Computed values

Q: What does DFT-r2SCAN give for the (010) facet of InAlN₂ [Pmc2₁, No. 26] (17.3 Å slab)?
A: The calculated smallest direct gap is 1.570 eV.
Experiment gives Al0.5In0.5N (alloy, wurtzite, P63mc) an optical gap of 2.56 eV (film, sputtered on sapphire, degenerate n-type 10^20-10^21 cm-3, Burstein-Moss shifted).

Q: What does MACE-MPA-0 (machine-learned potential) give for the (100) facet of TaV [Cmmm, No. 65] (9.6 Å slab)?
A: The specific surface energy is 2.51 J m-2.